{"compound": "amorphous-phase InGaZnO4", "system": "Zn atom (neighbours O at 1.87, 1.89 and 1.91 Å; nearest metal Ga at 2.98 Å; 2.7 Å from the defect) at an O vacancy (charge +2; the missing O was bonded to 1 In, 2 Ga and 1 Zn; nearest metals Ga at 2.2 Å, Ga at 2.2 Å, In at 2.3 Å, Zn at 2.7 Å and In at 3.3 Å)", "method": "LAK on r²SCAN geometries", "remark": "such values missed their lab check; a learned potential made the glass", "C_Q(⁶⁷Zn) [MHz]": 53.3, "η (EFG)": 0.24}